| Crystal | Space group | Theory | Formation energy [eV per atom] |
|---|---|---|---|
| BaAu₂Ge₂ | I4/mmm, no. 139 | r2SCAN | -0.49 |
| Cu₄AsO₈ | R3m, no. 160 | r2SCAN | -0.74 |
| Sr₃Si₂As₄ | C2/c, no. 15 | r2SCAN | -1.00 |
| KPt4Ge2 | Cmmm | r2SCAN | -0.37 |
| MgZnB₂O₅ | P1̄, no. 2 | r²SCAN+rVV10 | -2.54 |
| CrOF | Pnma, no. 62 | r²SCAN+U | -2.58 |
| Ba₂CdAs₂ | Cmc2₁, no. 36 | r²SCANh | -1.19 |
| EuBi₂ | Cmcm, no. 63 | r2SCAN | -0.73 |